Computed values

gaseous Co(C2H4)2, name: bis(ethylene)cobalt by binary-encounter-Bethe (BEB) theory on G0W0 levels//ωB97X-D3(BJ) (remark: not checked against measurements; spin-contaminated) → peak electron-impact total ionization cross section (TICS) 16.4 Å², E(σ_max) for electron-impact ionization 82 eV
gaseous NiCl2(cod), name: dichloro(1,5-cyclooctadiene)nickel by binary-encounter-Bethe (BEB) theory on G0W0 levels//ωB97X-D3(BJ) (remark: not checked against measurements) → peak electron-impact total ionization cross section (TICS) 29.9 Å², E(σ_max) for electron-impact ionization 78 eV
gaseous Rh(allyl)(CO), name: (allyl)(carbonyl)rhodium by binary-encounter-Bethe (BEB) theory on G0W0 levels//ωB97X-D3(BJ) (remark: not checked against measurements) → peak electron-impact total ionization cross section (TICS) 18.9 Å², E(σ_max) for electron-impact ionization 75 eV
gaseous AlMe2(OiPr), name: isopropoxodimethylaluminium (DMAI) by binary-encounter-Bethe (BEB) theory on Hartree-Fock orbitals with an ωB97M-V threshold (remark: this method missed its lab check) → peak electron-impact total ionization cross section (TICS) 18.1 Å²
gaseous In(NEtMe)2, name: bis(ethylmethylamido)indium by binary-encounter-Bethe (BEB) theory on G0W0 levels//ωB97X-D3(BJ) (remark: this method missed its lab check) → peak electron-impact total ionization cross section (TICS) 28.7 Å²
gaseous BaI, name: barium monoiodide by binary-encounter-Bethe (BEB) theory on Hartree-Fock orbitals with an ωB97M-V threshold (remark: this method missed its lab check; too low, as an outer core shell is left out) → peak electron-impact total ionization cross section (TICS) 13.1 Å²
gaseous BMe2(NHMe), name: dimethyl(methylamino)borane by binary-encounter-Bethe (BEB) theory on G0W0 levels//ωB97X-D3(BJ) (remark: this method missed its lab check) → peak electron-impact total ionization cross section (TICS) 14.1 Å²
gaseous ZnF(NH2), name: amidofluorozinc by binary-encounter-Bethe (BEB) theory on Hartree-Fock orbitals with an ωB97M-V threshold (remark: this method missed its lab check) → peak electron-impact total ionization cross section (TICS) 6.14 Å²